Formula & Symmetry & Case & Functional & Remark & Ionization potential (IP) [eV] & lab value \\
\hline
(10$\bar{1}$0)-oriented wurtzite cadmium(II) telluride surface & P6$_{3}$mc, hexagonal & d$_{slab}$ = 12.1 Å & HSE06 & - & 5.80 & CdTe (F-43m): ionisation energy = 5.7 eV \\
GeAsSe & - & two-dimensional structure & r2SCAN+D3(BJ) & - & 5.93 & - \\
tetragonal bismuthyl chloride & - & two-dimensional structure, 1L & HSE06@PBE & - & 8.17 & - \\
cadmium mercury sulfide CdHg$_{4}$S$_{5}$ & Imm2, orthorhombic & (100) slab, d$_{slab}$ = 8.3 Å & PBEsol & - & 5.63 & - \\
BN & P-6m2 & sheet, 2 layers & HSE06@PBE & doubtful & 6.69 & - \\
GeSe (germanium monoselenide) & - & two-dimensional structure & PBE & - & 4.50 & - \\
W$_{6}$PS$_{5}$Se$_{6}$ & - & two-dimensional structure, dopant pair: middle & PBE & doubtful & 5.04 & - \\
CsI$_{3}$ (caesium triiodide) & Pnma, orthorhombic & (001) slab, d$_{slab}$ = 5.2 Å & HSE06 & - & 6.86 & - \\
GeBi$_{2}$Te$_{4}$ & R$\bar{3}$m, rhombohedral & two-dimensional structure, 2-layer & r2SCAN+rVV10 & - & 5.09 & - \\
SbOBr (antimonyl bromide) & - & two-dimensional structure & r²SCAN & - & 7.02 & - \\
GeSSe & P3m1 & sheet, 2 layers & r2SCAN+D3(BJ) & doubtful & 6.33 & - \\
(11$\bar{2}$0)-oriented In$_{5}$NP$_{2}$As$_{2}$ surface & R3m, rhombohedral & d$_{slab}$ = 6.2 Å & RPBE & - & 4.69 & - \\
(11$\bar{2}$0)-oriented CaFCl surface & P6$_{3}$/mmc, hexagonal & d$_{slab}$ = 5.9 Å & HSE06@PBE & - & 7.73 & - \\
(010)-oriented SnSiO$_{4}$ surface & Cmmm, orthorhombic & d$_{slab}$ = 12.9 Å & PBEsol & - & 7.32 & - \\
(100)-oriented InAl$_{2}$AsSb$_{2}$ surface & I$\bar{4}$m2, tetragonal & d$_{slab}$ = 8.6 Å & LAK & - & 4.86 & - \\
BiSbS$_{3}$ & Cm, monoclinic & two-dimensional structure, 1L & PBE+D3(BJ) & doubtful & 6.27 & - \\
O3I & P-1 & sheet, 1 layer & PBE+D3(BJ) & - & 8.05 & - \\
LiI & Fm-3m & (110) surface, 17.0 Å film & HSE06@PBE & - & 6.54 & LiI (Fm-3m): ionisation energy = 7.3 eV (photoemission threshold) \\
MgTe & F-43m & (110) surface, 20.7 Å film & LDA & - & 6.00 & - \\
(11$\bar{2}$0)-oriented In$_{2}$BAs$_{3}$ surface & P3m1, trigonal & d$_{slab}$ = 6.0 Å & PBEsol & - & 4.60 & - \\
Ge$_{2}$AsP & Cm, monoclinic & two-dimensional structure, 2-layer & LDA & doubtful & 5.09 & - \\
Ge2N2O & - & (110) film, about 9 Å thick, with P for the outermost N & PBE & - & 5.51 & - \\
1T-tin(IV) selenide & P$\bar{3}$m1, trigonal & two-dimensional structure, 2-layer & PBE+D3(BJ) & - & 5.93 & - \\
(110)-oriented chalcopyrite silver indium diselenide surface & I$\bar{4}$2d, tetragonal & d$_{slab}$ = 6.6 Å & LAK & - & 5.93 & - \\